Formula, Method, Remark, Log10 of the forward rate constant in s⁻¹ (200 °C), Log10 of the forward rate constant in s⁻¹ (300 °C), Log10 of the forward rate constant in s⁻¹ (400 °C)
reaction CN* → C* + N* on Si-terminated TiSi(210) (axes b < c < a), harmonic transition-state theory on rev-vdW-DF2, this method missed its lab check on barriers, -3.3, -0.5, 1.5